Calculated properties

CaPb<sub>3</sub>Ag<sub>4</sub>Bi<sub>4</sub> in Cm; WC (remark: doubtful: it includes the strain energy of another functional's geometry); energy of mixing from CaAgBi and PbAgBi in the P63mc structure 10.10 meV/atom